half-Heusler NiMnSb (space group F-43m), neutral Mn-on-Ni antisite, 24-atom cell, from the pure elements by GGA-PBE (remark: doubtful) → formation enthalpy 0.72 eV
AuAgSb (space group P4/nmm), Ni substituting for Ag, 1 in 8 by GGA-PBEsol → substitutional energy 0.12 eV
monoclinic TiTaGe₂Si₂ (100) (space group No. 5), 6.4 Å film by GGA-PBEsol → surface energy per unit area 1.97 J m-2
monoclinic TaNb₄Ru₅ (100) (space group No. 12), 6.6 Å film by r2SCAN meta-GGA → work function 4.15 eV